{"formula": "In6NP4As", "sg": "P3m1", "xc": "optPBE-vdW", "B0 [GPa]": 59}
{"formula": "YBiO2I2", "sg": "P4mm", "xc": "DFT-LDA", "B0 [GPa]": 38}
{"formula": "SrCuAg", "sg": "P-6m2", "xc": "PET-OMat-S (machine-learned potential)", "B0 [GPa]": 41}
{"formula": "Y4As3S", "sg": "Cmmm", "xc": "GGA-PBEsol", "B0 [GPa]": 87}
{"formula": "Ti4CuAl5", "sg": "P-6m2", "xc": "MACE-MPA-0 (machine-learned potential)", "B0 [GPa]": 107}
{"formula": "Hf2N2S", "sg": "P6_3/mmc", "xc": "GGA-PBEsol", "B0 [GPa]": 184}
{"formula": "TaNb2N5", "sg": "Cmc2_1", "xc": "PET-OMat-S (machine-learned potential)", "B0 [GPa]": 214}
{"formula": "PdNiIn2", "sg": "Fm-3m", "xc": "PET-OMat-S (machine-learned potential)", "B0 [GPa]": 111}